1. the gas-phase dissociative electron attachment e⁻ + WO2Br2 → WOBr2 + O⁻: r2SCAN-D4//ωB97X-D3(BJ) (remark: not checked against measurements; a ground state's spin is unsure) thermochemical threshold energy at 0 K 5.81 eV
2. gas-phase dissociative electron attachment e⁻ + GaMe2(CH2tBu) → GaMe(CH2tBu) + CH3⁻: B2GP-PLYP-D3(BJ)//ωB97X-D3(BJ) (remark: not checked against measurements) thermochemical threshold energy at 0 K 3.20 eV